DFT results

r2SCAN+D4 run on Li4Pt(C6H4O2N)(C6H4O3N)3·4H2O [P1] finished: formation energy per atom = -0.53 eV atom⁻¹